We ran HSE06 hybrid DFT on the (0 0 1) monoclinic Na<sub>2</sub>O<sub>2</sub>·8H<sub>2</sub>O surface [C2/c] (outermost layer OH<sub>2</sub> (out of O<sub>2</sub>H<sub>3</sub>), subsurface H, from the bulk band edges) and found that its electron affinity is 0.37 eV.